{"formula": "tetragonal Cu2HgGeS4 (110)/cubic InSb (110)", "xc": "r²SCAN+rVV10 with HSE06 band edges", "valence offset (film less substrate) [eV]": -0.64, "conduction offset (film less substrate) [eV]": 0.35}
{"formula": "GaN (0001) covered by LaSe", "xc": "r²SCAN with HSE06 band edges", "remark": "this method failed its lab check", "electron barrier [eV]": 0.36, "hole barrier [eV]": 2.79}
{"formula": "Rh(001) on TiAl-ended Ti3AlC(111) (antiperovskite structure)", "xc": "r²SCAN+rVV10", "remark": "this method failed its lab check", "work of separation [J/m²]": 6.20, "work of adhesion (at most twice the metal's surface energy) [J/m²]": 6.15, "contact angle [degrees]": 0}
{"formula": "tetragonal Sn (100)/orthorhombic Ir2Si (100) interface", "xc": "r²SCAN+rVV10", "work of separation [J/m²]": 3.28, "shortest distance across [Å]": 2.60, "contact potential [eV]": -0.56}
{"formula": "Pm-3m LaAlO3(110) on Pn-3m SiC2N4(110)", "xc": "r²SCAN+rVV10", "shortest distance across [Å]": 1.61, "interface dipole [eV]": 0.07}
{"formula": "GaN (0001) covered by Cr3Si", "xc": "r²SCAN with HSE06 band edges", "remark": "this method failed its lab check", "electron barrier [eV]": 1.03, "hole barrier [eV]": 2.13}
{"formula": "Fm-3m ThSe(100) on P4/nmm ThOTe(001)", "xc": "r²SCAN+rVV10 with HSE06 band edges", "remark": "this method failed a lab check: a barrier's change between two metals on one substrate", "electron barrier [eV]": -0.42, "hole barrier [eV]": 0.96}
{"formula": "tetragonal Si3Ge (112) [diamond structure (110)]/cubic BaS (100)", "xc": "r²SCAN+rVV10 with HSE06 band edges", "valence offset (film less substrate) [eV]": 2.23, "conduction offset (film less substrate) [eV]": -0.01}
{"formula": "TiSi2 (021) (Cmcm)/orthorhombic Sb2Se3 (101) interface", "xc": "r²SCAN+rVV10", "shortest distance across [Å]": 2.27, "interface dipole [eV]": 0.03}
{"formula": "orthorhombic TiGe2 (010)/cubic KCl (110) interface", "xc": "r²SCAN+rVV10", "remark": "this method failed a lab check: work of separation", "work of separation [J/m²]": 0.42}
{"formula": "amorphous ZrO2 with a largely disordered CdPt metal gate, with 4.5 interfacial O atoms per nm²", "xc": "r²SCAN with HSE06 band edges", "remark": "a learned potential made the glass; doubtful", "hole barrier [eV]": 2.56}
{"formula": "CuAl on H-terminated diamond(110)", "xc": "r²SCAN", "interface energy [J/m²]": 0.60}